Calculated properties

1. monoclinic In₅As₃S₃ [Cm]: DD-r²SCANH with spin-orbit coupling excess of the least direct gap over the band gap by DD-r2SCANH 0.00 eV
2. orthorhombic GeAsSe [Pnna]: DD-r²SCANH with spin-orbit coupling excess of the least direct gap over the band gap by DD-r2SCANH 0.10 eV
3. triclinic Ba₂Sb₂O₇ [P1̄]: DD-r²SCANH with spin-orbit coupling excess of the least direct gap over the band gap by DD-r2SCANH 0.08 eV
4. YS2 [C2/m]: DD-r²SCANH with spin-orbit coupling excess of the least direct gap over the band gap by DD-r2SCANH 0.26 eV
5. orthorhombic TlCuHf₂Se₅ [Cmcm]: DD-r²SCANH with spin-orbit coupling excess of the least direct gap over the band gap by DD-r2SCANH 0.01 eV
6. orthorhombic VAsO₄ [Pbcn]: DD-r²SCANH with spin-orbit coupling excess of the least direct gap over the band gap by DD-r2SCANH 0.02 eV
7. orthorhombic Sr₂ZnAsP [Pmmn]: DD-r²SCANH with spin-orbit coupling excess of the least direct gap over the band gap by DD-r2SCANH 0.00 eV
8. orthorhombic SrSnO3 [Pnma]: DD-r²SCANH with spin-orbit coupling excess of the least direct gap over the band gap by DD-r2SCANH 0.05 eV
9. triclinic Li₇NbO₆ [P1]: DD-r²SCANH with spin-orbit coupling excess of the least direct gap over the band gap by DD-r2SCANH 0.19 eV
10. spinel CdIn₂O₄ [Fd3̄m]: DD-r²SCANH with spin-orbit coupling excess of the least direct gap over the band gap by DD-r2SCANH 0.08 eV
11. NaSb(PO4)2 [C2/m]: DD-r²SCANH with spin-orbit coupling excess of the least direct gap over the band gap by DD-r2SCANH 0.23 eV
12. Ca2VO4Cl [Pbcm]: DD-r²SCANH excess of the least direct gap over the band gap by DD-r2SCANH 0.00 eV